First-principles data

Formula  Symmetry  Method  Volume [Å³/atom]
magnesium cobalt oxide MgCoO3  #148  GGA-PBEsol  9
thulium nickel phosphide TmNi2P2  #139  PBEsol+U  14
SbSiTe3  #8  rev-vdW-DF2  29
ScTiPd3Au4 intermetallic  #8  HSE12  16